First-principles data

Crystal; Space group; System; Theory; Result
InAl2NP2; P3m1; at 8 GPa; DFT-r2SCAN; "lattice constant a 3.669 Å; lattice constant c 8.946 Å; density 3.897 g/cm³; mean distance to the nearest neighbour 2.123 Å; shortest distance from P to its first shell of neighbours 2.276 Å; longest distance from P to its first shell of neighbours 2.477 Å"
LaNiO4; P-1; -; DFT-PBEsol; "lattice constant a 3.905 Å; lattice constant b 3.941 Å; lattice constant c 5.828 Å; density 5.668 g/cm³; mean distance to the nearest neighbour 1.776 Å; shortest distance from La to its first shell of neighbours 2.415 Å"